Calculated properties

| formula | case | functional | remark | initial-state O 1s binding-energy shift (relative to its element's mean in the defect-free film) [eV] | initial-state O 1s binding-energy shift (relative to the same atom without the defect) [eV] |
|---|---|---|---|---|---|
| a-InGaZnO4 at a low density of 5.24 g/cm³ | O atom (bonded to 1 Ga and 2 Zn; 2.94 Å from the defect) at an O vacancy holding one H (charge +1; as H on metal; the missing O was bonded to 2 Ga and 1 Zn; nearest metals Ga at 1.8 Å, Ga at 1.9 Å, Zn at 2.6 Å, Zn at 3.0 Å and Zn at 3.2 Å) | r2SCAN | not checked against measurements; a learned potential made the glass; without the cell's charged background, about 0.2 eV higher per unit of positive charge; with the core hole its sign may differ | -0.19 | 0.14 |